At the r2SCAN+D4 level, a neutral Br-on-Te antisite in Sr2TeBr2 (space group R-3m) (35-atom cell, from the pure elements) (remark: doubtful) shows a formation energy E_f of 0.8 eV.

According to PBEsol, V_Te[0] (site 2 of 2) in a sheet of Mo2SSeTe2 (36-atom simulation cell) (remark: doubtful) has a VBM depth below vacuum of 5.3 eV.

According to r2SCAN, Ce_Ca in orthorhombic calcium titanate (substitution level 1/8) (remark: doubtful: it includes the strain energy of another functional's geometry) has a substitutional energy of -0.6 eV.

According to r2SCAN, Zr5Ag (space group P4/mmm, No. 123) has a lattice parameter a of 3.207 Å and a cell parameter along the c axis of 12.97 Å.

At the HSE06 level, the (100) face of Ni8Cu3 (space group C2/m, No. 12) (7.5 Å thick) shows a theoretical energy gap of 0.0 eV.

At the HSE06 level, the (001) face of lead sesquioxide (space group Pnma, No. 62) (8.8 Å thick) shows a VBM depth below vacuum of 5.6 eV.

According to r2SCAN+rVV10, the (110) surface of Sr4Mg3Ag (space group P4/mmm) (5.7 Å film) has an electron work function of 2.7 eV.

At the PBEsol level, a neutral Nb vacancy (next to 12 Co and 4 Nb) in TaNb3Co8 (space group P3m1) (36-atom cell, from the pure elements) shows a formation energy E_f of 2.4 eV.

According to r2SCAN, V_Ta[0] in FrRb2TaTe4 (space group I-42m, No. 121) (32-atom simulation cell) has a cell spin magnetic moment of 3 μB and a max. atomic spin moment m_s of 0.481 μB.

At the r2SCAN+D3(BJ) level, a two-dimensional structure of bismuth tellurochloride (space group P6_3mc, No. 186) (2 ML) shows an energy of cleavage of 0.3 J m⁻².

According to HSE06, the (010) face of LaO2 (space group C2/m, No. 12) (8.2 Å thick) has a VBM depth below vacuum of 4.6 eV.

At the PBEsol level, the (001) face of Ti4Nb2Mo (space group P-1, No. 2) (18.1 Å thick) shows a surface formation energy of 2.3 J m⁻².

At the WC level, the (11-20) face of Mg2Cd3S3Te2 (space group R3m, No. 160) (4.3 Å thick) (remark: doubtful: it includes the strain energy of another functional's geometry) shows a surface formation energy of 0.3 J m⁻².

According to r2SCAN+rVV10, the (010) face of CrRh2 (space group Cmcm, No. 63) (6.8 Å thick) has a density of electronic states g(E) within roughly 0.2 eV on either side of the Fermi level of 1.452 states/eV per atom.

At the HISS level, Sc4RuPd3 (space group P4/mmm, No. 123) shows a density of electronic states g(E) within roughly 0.4 eV on either side of the Fermi level of 0.406 states/eV per atom.

At the HSE06 level, the (110) surface of Nb2WMo8 (space group C2/m) (9.3 Å film) shows an electron work function of 3.6 eV.

At the r2SCAN level, Zn_Ga (site 2 of 3) in Ca2Pd3AuGa4 (space group C222, No. 21) (substitution level 1/12) shows a substitutional energy of 0.3 eV.

At the r2SCAN level, Pd2Pt6In (space group Imm2, No. 44) shows a density of electronic states g(E) within roughly 0.4 eV on either side of the Fermi level of 0.936 states/eV per atom, an isotropic shear modulus μ (Hill approximation) of 64.69 GPa, a Young's modulus (Voigt–Reuss–Hill average) of 177.4 GPa, an energy of mixing ΔE_mix (reference states: Pt8In and Pd8In, both in space group I4/mmm) of -23.71 meV per atom, a Poisson's ratio (Voigt–Reuss–Hill average) of 0.371 and a polycrystalline longitudinal sound velocity of 4.217 km s⁻¹.

At the r2SCAN level, the (11-20) surface of ZrTiC2 (space group R-3m) (9.5 Å film) shows a density of electronic states g(E) within roughly 0.2 eV on either side of the Fermi level of 0.253 states/eV per atom.

At the r2SCAN level, the (001) face of HfPtPd2 (space group Cmcm, No. 63) (9.2 Å thick) shows an electron work function of 4.9 eV.

At the r2SCAN level, Ni_Ir in TiIrCoAl (space group F-43m, No. 216) (substitution level 1/8) shows a substitutional energy of 1.2 eV.

According to r2SCAN+D3(BJ), Bi3TeS2 (space group P-3m1) has a lattice parameter a of 4.193 Å and a cell parameter along the c axis of 23.62 Å.

At the r2SCAN+SOC level, the (0001) face of Pd3Cu (space group P6_3/mmc, No. 194) (6.7 Å thick) shows an electron work function of 5.2 eV.

According to HSE03, Zn substituting for Ga in Ru2GaB (space group P21/m) (1 in 8) has a density of electronic states g(E) within roughly 0.4 eV on either side of the Fermi level of 0.264 states/eV per atom.